TiCuAl4 in Amm2, #38 (under biaxial strain of +1% in the (001) plane) was studied in CHGNet 0.3.0 (machine-learned potential), where its V/N equals 15.1 Å³/atom.
Ta3Nb3C2As4 in P-3m1, #164 was studied in DFT-PBEsol, where its V/N equals 15.1 Å³/atom.
Within DFT-PBE, ordered Sc0.5In0.5N in C2/m, #12 is found to have a harmonic average of the effective mass of holes over crystal directions of 0.528 m0.
Cu4In3GaO8 in P2/m, #10 (+1% strain applied along the [100] axis) was studied in DFT-PBEsol, where its lattice constant a equals 5.650 Å, its lattice parameter b equals 3.212 Å, its lattice constant c equals 11.50 Å, its ρ equals 6.336 g/cm^3, its average nearest-neighbour interatomic distance equals 1.904 Å and its minimum first-shell distance around Ga equals 2.008 Å.
SrAl2SnO6 in R32, #155 was studied in HSE06@PBE, where its calculated bandgap equals 2.07 eV.
Within DFT-r2SCAN, NbWCN in Pmm2, #25 (under biaxial strain of -1.5% in the (010) plane) is found to have an electronic DOS in a window of about ±0.2 eV centered on the Fermi energy of 0.103 states/eV per atom, a ΔE vs. the undeformed cell of 12.74 meV/atom and an average in-plane stress (tensile positive) of -12.93 GPa.
A sheet of AgGaSSe (on the lattice of InGaSSe) was studied in PET-OMat-S (machine-learned potential), where its lowest ω_opt(Γ) (< 0 if imaginary) equals -30.74 cm-1.
manganese(IV) oxide (MnO2) in Pnnm, #58 was studied in DFT-PBE, where its net magnetic moment μ equals 0.00 μ_B/atom.
A sheet of HfSTe was studied in DFT-PBEsol, where its work function φ equals 4.68 eV.
Within DFT-PBEsol, CuInF4 in C2/m is found to have a lattice constant a of 6.908 Å, a lattice constant c of 3.350 Å, a ρ of 5.006 g/cm^3, an average nearest-neighbour interatomic distance of 2.043 Å, a β angle of the conventional unit cell of 95.27 degrees and a minimum first-shell distance around In of 2.081 Å.
Within MACE-MPA-0 (machine-learned potential), Ta2S5 in Pmmn, #59 (remark: doubtful: it relaxed to a cell whose proportions differ from the given one's by over 8%) is found to have a V/N of 30.4 Å³/atom.
ordered In0.5Al0.5P in P-4m2, #115 (under uniaxial strain of +2.4% in the [001] direction, other dimensions fixed) was studied in PET-OMat-S+D3(BJ) (machine-learned potential), where its ΔE vs. the undeformed cell equals 4.360 meV/atom and its uniaxial stress (+ tensile, − compressive) equals 2.538 GPa.